Q: What does r2SCAN give for Pb₂CoWO₆ (C2/m)?
A: The density is 9.87 g/cm³, the energy above competing phases is 48 meV/atom and the cohesive energy is 5.23 eV/atom.

Task: estimate the PBE result for KNaFe₂O₄ (P2₁).
Answer: density 3.29 g/cm³, energy above competing phases 7 meV/atom and cohesive energy 4.55 eV/atom